DFT results

Compound	Space group	Method	Result	lab value
aluminum antimonide	#216	GGA-PBEsol	ν (Hill average) 0.270; empirically estimated Vickers hardness 4.405 GPa; longitudinal wave velocity of the polycrystalline aggregate 4.675 km s⁻¹; transverse acoustic velocity v_T in polycrystalline form 2.624 km s⁻¹; Debye temperature derived from elastic moduli 282.5 K	Poisson's ratio 0.26 (polycrystal, 298 K), Knoop hardness 4 GPa, longitudinal speed of sound 4.91 km/s, transverse speed of sound 2.84 km/s, Debye temperature 292 K (zincblende, 300 K)
MoRu₅	#187	GGA-PBEsol	c-axis resistivity scaling figure of merit (ρ_0λ) 5.717 10⁻¹⁶ Ω m²	-